Ni1 Pt2 Rh9 (space group P4/mmm, #123) | DFT-r2SCAN | mean Ni Bader volume 10.4 Å³ | mean Rh Bader volume 13.8 Å³ | mean Pt Bader volume 15.7 Å³
Nb2 Se4 Te2 Ti1 (space group Cm, #8) | r²SCAN+rVV10 | enthalpy of formation -0.9 eV/atom
Ga1 Pd1 Sc1 (space group P6_3/mmc, #194) | DFT-r2SCAN | ε″ (interband, 3 eV) 11 | ε″ (interband, 5 eV) 11
Ge4 Mg1 Rh6 (space group P-6m2, #187) | DFT-r2SCAN | reflectivity for light of wavelength 450 nm 45 % | reflectivity for light of wavelength 550 nm 50 % | reflectivity for light of wavelength 633 nm 51 % | reflectivity for light of wavelength 650 nm 52 %